Calculated properties

Crystal & System & Theory & Remark & Bader effective charge of rhodium in the ground state [e] & QTAIM charge of Rh in the presence of the core hole, including the hole's charge [e] \\
\hline
pristine rhodium (111) substrate & surface Rh atom (bonded to 9 Rh, and to C and Ga of the adsorbate; 0.2 Å above the adsorbate-free surface's top heavy atom) beside reacted GaMe3 (split into CH3Ga (on Rh) and 2 × CH3 (on Rh)), coverage 1.01 per nm² & r2SCAN on r2SCAN+rVV10 geometries & other products may be lower & -0.03 & -0.13 \\